G0W0 from r2SCAN+U gives Li4Ni3Fe(PO4)4 in Pm (start: r²SCAN+U) a band gap by G0W0 from r2SCAN+U of 4.14 eV, a least direct gap within one spin by G0W0 from r2SCAN+U of 4.23 eV, a splitting of the conduction edge between the spins by G0W0 from r2SCAN+U of 0.08 eV and a splitting of the valence edge between the spins by G0W0 from r2SCAN+U of 2.02 eV.